Simulation summary

crystal	symmetry	case	functional	least direct gap by G0W0 from HSE06 [eV]	excess of the least direct gap over the band gap by G0W0 from HSE06 [eV]
CsGa3Te8Cl12	P1	start: HSE06	G₀W₀@HSE06	2.37	0.00